DFT (PBEsol) run on Zr2TaFe6 (P-3m1) finished: volume = 13.4 Å³/atom
r2SCAN meta-GGA run on ZrNb3Mn8 (Cm) finished: volume = 15.1 Å³/atom
PBEsol+DMFT at 600 K with a fixed double counting, paramagnetic run on phi-Mn₃Al₁₀, double counting: fixed, bands: pbesol, kelvin: 600 finished: paramagnet's gap by DMFT = 0.0 eV, mass enhancement by DMFT = 2.22, electronic heat capacity coefficient γ by DMFT, per formula unit = 72.5 mJ/(mol K²), paramagnet's largest lasting local moment along one axis by DMFT = 1.07 μB, largest instantaneous local moment along one axis by DMFT = 2.18 μB
r2SCAN meta-GGA run on L21 Cu₂HfAl finished: magnetic moment = 0.00 μB/atom